First-principles data

Zr3FeAl3Si2 (No. 157), neutral antisite iron on the silicon sublattice, pure-element reservoirs, 27-atom supercell; r2SCAN; ΔE_f: 1.24 eV
La2ZrO5 (Cmcm), neutral La vacancy, 32-atom cell, from the pure elements; PBEsol; ΔE_f: 11.78 eV
La8SiBi5 (I-4), neutral La vacancy (8-fold site), 28-atom cell, from the pure elements; BEEF-vdW (remark: doubtful: it includes the strain energy of another functional's geometry); ΔE_f: 1.73 eV
Ca2Ni4InSb3 (No. 115), neutral calcium vacancy, pure-element reservoirs, 30-atom supercell; LDA (remark: doubtful: it includes the strain energy of another functional's geometry); ΔE_f: 3.88 eV
Ga6P4AsSb (No. 156), neutral antisite arsenic on the phosphorus sublattice (site 3 of 4), pure-element reservoirs, 36-atom supercell; HSE06 (remark: doubtful: it includes the strain energy of another functional's geometry); ΔE_f: 0.08 eV
Bi2S2Se, neutral selenium vacancy in a sheet, pure-element reservoirs, 35-atom supercell; r2SCAN; ΔE_f: 2.21 eV
ordered PbSe0.75Te0.25 (No. 139), neutral selenium vacancy (site 2 of 2), pure-element reservoirs, 32-atom supercell; r2SCAN; ΔE_f: 2.65 eV
LaZn4 (No. 63), neutral zinc vacancy (site 1 of 3), 30-atom supercell, Zn-rich conditions; HSE06 (remark: doubtful: it includes the strain energy of another functional's geometry); ΔE_f: 1.24 eV